Calculated properties

formula & space group & functional & bulk modulus [GPa] \\
\hline
CrPdAu$_2$ & No. 123 & r2SCAN & 149 \\
SnPbGe$_4$Si$_{10}$ & No. 38 & GFN1-xTB (tight binding) & 74 \\
VCr$_2$Rh$_5$ & No. 139 & SevenNet-0 (machine-learned potential) & 238 \\
KNaTeBr6 & P312 & PET-OMat-S (machine-learned potential) & 9 \\
Hf$_2$RuSi$_2$ & No. 127 & PBEsol & 191 \\
Zr$_8$GaCo$_3$ & No. 89 & PBEsol & 125 \\
Ba5SrTiO8 & Immm & SevenNet-l3i5+D3(BJ) (machine-learned potential) & 76 \\
SrCaRuH6 & F-43m & r2SCAN & 56 \\